Calculated properties

Task: estimate the r2SCAN+rVV10 result for the promethium rhodium bromide Pm7RhBr12 in R-3, No. 148 (remark: 4f levels left out).
Answer: net moment of the non-4f electrons 0.00 μB per formula unit and P(EF) in % without 4f magnetic moments 91

Task: estimate the DFT (r2SCAN) result for Tb2Fe3Si5 in P4/mnc.
Answer: net moment of the non-4f electrons 0.00 μB per formula unit

Task: estimate the DFT (r2SCAN) result for HoMn6Sn6 in P6/mmm.
Answer: net moment of the non-4f electrons 0.00 μB per formula unit

Q: What does r2SCAN+U give for the barium thulium cobalt oxide BaTm2CoO5 in Pnma, No. 62?
A: The net moment of the non-4f electrons is 0.00 μB per formula unit.

Task: estimate the DFT (r2SCAN) result for hcp Er.
Answer: net moment of the non-4f electrons 0.59 μB per formula unit, magnetic polarization J with 4f moments omitted 0.22 T and P(EF) in % without 4f magnetic moments -3

Task: estimate the DFT (r2SCAN) result for Ho2CuS2O14Te2 in P-1, No. 2.
Answer: net moment of the non-4f electrons 0.00 μB per formula unit

Task: estimate the DFT (r2SCAN) result for the holmium chromium carbide Ho2Cr2C3 in C2/m, No. 12.
Answer: net moment of the non-4f electrons 0.00 μB per formula unit

Task: estimate the DFT (r2SCAN) result for the barium neodymium copper oxide BaNd2CuO5 in P4/mbm, No. 127.
Answer: net moment of the non-4f electrons 1 μB per formula unit and magnetic polarization J with 4f moments omitted 0.089 T